We ran DFT (PBEsol) on Cu₄Na₃KS₄ [C2/m, No. 12] and found that its average volume per atom is 18.5 Å³ per atom.
We ran HSE06 hybrid DFT on Zn₃Mg₂SSe₄ [R3m, No. 160] and found that its average volume per atom is 23.7 Å³ per atom.
We ran rev-vdW-DF2 on LaH₂Cl [C2/m, No. 12] and found that its average volume per atom is 17.1 Å³ per atom.
When Nb₂PdTe₅Se [Cm, No. 8] is calculated with r2SCAN+rVV10, the average volume per atom is 26.6 Å³ per atom.
When Ni₅Ti [F4̄3m, No. 216] is calculated with DFT-LDA, the average volume per atom is 11.0 Å³ per atom.
We ran SOGGA11 on K₂Cs₂TeSe [Imma, No. 74] (remark: doubtful: it relaxed to a cell whose proportions differ from the given one's by over 8%) and found that its average volume per atom is 54.2 Å³ per atom.
We ran PET-MAD-S 1.6 (machine-learned potential) on PtPdLa₃Ge₂ [C2/c, No. 15] and found that its average volume per atom is 25.3 Å³ per atom.
We ran r2SCAN+rVV10 on Al₆CuNiPt₂ [Cm, No. 8] and found that its average volume per atom is 15.0 Å³ per atom.
When Sr₂SiO₄ (distrontium silicate) [I4/mmm, No. 139] is calculated with r2SCAN meta-GGA, the average volume per atom is 12.0 Å³ per atom.
When Zr₂HfSe₄ [P1, No. 1] is calculated with DFT (PBEsol), the average volume per atom is 21.7 Å³ per atom.
When In₃As₂P [Cmc2₁, No. 36] is calculated with PET-OMat-S+D3(BJ) (machine-learned potential), the average volume per atom is 27.5 Å³ per atom.
When GaAl₃La₄O₁₂ [P1̄, No. 2] is calculated with HISS, the average volume per atom is 11.0 Å³ per atom.